First-principles data

Calculations on NaBi4Mg2O4F9 (C2/c) with r²SCAN yield an electron effective mass of 0.67 m0.